Calculated properties

Ta4VN5 (P-6m2), neutral vacant Ta site (site 2 of 2), 40-atom supercell
functional: r2SCAN
D(E) averaged from about 0.4 eV below to about 0.4 eV above EF: 0.156 states/eV per atom
spin polarization P close to the Fermi level: 9.51 %
total spin moment per cell: 1.16 μB
maximum spin magnetic moment on a single atom: 0.471 μB

CsCdVCl6 (P312), neutral H at an interstitial site, 27-atom supercell
functional: B3PW91
theoretical HOMO-LUMO gap: 0.727 eV
total spin moment per cell: 7 μB
maximum spin magnetic moment on a single atom: 2.620 μB

YBiO4 (C2/c), (010) facet, film thickness 11.0 Å
functional: r2SCAN+D3(BJ)
E_vac − E_CBM: 5.92 eV

MnAuGa2 (Pmma)
functional: PBEsol
D(E) averaged from about 0.4 eV below to about 0.4 eV above EF: 0.503 states/eV per atom
spin polarization P close to the Fermi level: -14.46 %
maximum spin magnetic moment on a single atom: 2.457 μB

SnGe2Si5 (Pmm2), neutral vacant Si site (next to 2 Ge and 2 Si), 32-atom supercell
functional: r2SCAN
average outward movement of the atoms coordinating the defect site: -0.084 angstrom
largest displacement of a host atom: 0.155 angstrom

YPtZnAl2 (I4mm), (100) facet, film thickness 10.2 Å
functional: PBEsol
work function Φ: 4.24 eV

KAgRuF6 (P312), neutral native Ag interstitial, 27-atom supercell
functional: HSE06
theoretical HOMO-LUMO gap: 0.023 eV
total spin moment per cell: 5 μB
maximum spin magnetic moment on a single atom: 1.174 μB

Sr3Au4Cu2 (C2/m)
functional: r2SCAN
minimum nearest-neighbour distance: 2.537 angstrom

InTeS2 (R-3m), (10-10) facet, film thickness 6.5 Å
functional: optB86b-vdW
work function Φ: 5.18 eV

kagome potassium vanadium antimonide, In atom occupying a Sb lattice site (3-fold site), 1 in every 15 substituted
functional: LDA
D(E) averaged from about 0.4 eV below to about 0.4 eV above EF: 0.610 states/eV per atom

SnHgS2 (P-3m1), (11-20) facet, film thickness 3.6 Å
functional: HSE06
theoretical smallest valence-to-conduction band gap at the same k-point: 2.524 eV

W2HfTiSi2Ge6 (C2)
functional: PBEsol
D(E) averaged from about 0.4 eV below to about 0.4 eV above EF: 0.408 states/eV per atom
enthalpy of mixing ΔH_mix from the C2 end members WTiSiGe3 and WHfSiGe3: 0.421 meV atom⁻¹

GaAlP2 (C2), neutral P antisite on the Ga site (site 1 of 4), pure-element reservoirs, 32-atom supercell
functional: PET-OMat-S (machine-learned potential)
formation energy E_f: 2.42 eV

Hf3ZrSe4H8 (R3m)
functional: PET-OMAD-S (machine-learned potential)
Hill shear modulus: 94.80 GPa
Hill Young's modulus EH: 228.7 GPa
elastic stiffness coefficient c11: 273.5 GPa
elastic stiffness coefficient c12: 66.05 GPa
elastic stiffness coefficient c13: 52.62 GPa
elastic stiffness coefficient c33: 278.7 GPa

Co4PdNi (Amm2), (010) facet, film thickness 6.4 Å
functional: PBEsol
D(E) averaged from about 0.2 eV below to about 0.2 eV above EF: 1.186 states/eV per atom
spin polarization P close to the Fermi level: -71.70 %
maximum spin magnetic moment on a single atom: 2.001 μB

Ge8Se2TeS5 (Cm)
functional: B3PW91
remark: doubtful
absorption edge at α = 10 μm⁻¹: 1.433 eV
reflectance R at λ = 589 nm: 57.33 %
index of refraction n for 589 nm light: 6.456
k at 589 nm: 2.220
index of refraction n for 193 nm light: 1.159
k at 193 nm: 2.408

Zr2CuZn6 (P-3m1), (10-10) facet, film thickness 9.3 Å
functional: HSEsol+SOC
theoretical bandgap: 0.00 eV

indium bismuthide (InBi) (P4/nmm), Y atom occupying an In lattice site, 1 in every 16 substituted
functional: PBEsol
lattice parameter a: 4.937 angstrom
cell parameter along the c axis: 4.774 angstrom
average distance from the dopant site to its 12 nearest neighbors: 3.449 angstrom
relative change in mean atomic volume: -0.408 %

Ta4TiC5 (Immm), (001) facet, film thickness 7.8 Å
functional: r2SCAN
work function Φ: 4.00 eV

Ba2IrO4 (I4/mmm), neutral vacant Ir site, 35-atom supercell
functional: PBEsol
D(E) averaged from about 0.4 eV below to about 0.4 eV above EF: 0.558 states/eV per atom

NiZnGeO4 (Cmcm), F atom occupying an O lattice site (2-fold site), 1 in every 16 substituted
functional: TM
remark: not the ground state; doubtful: the moment doesn't fit the electron count, so bands are partly filled on this k-mesh
total spin moment per cell: 7.291 μB
maximum spin magnetic moment on a single atom: 1.610 μB

LaPd2Au (Pmma), (001) facet, film thickness 20.5 Å
functional: PBEsol
E_surf: 1.10 J/m²

VBiO3 (Pnma), (100) facet, film thickness 5.6 Å
functional: r2SCAN+rVV10
IP: 3.86 eV

TaTi2C2Si (P-3m1)
functional: r2SCAN
lattice parameter a: 3.082 angstrom
cell parameter along the c axis: 17.81 angstrom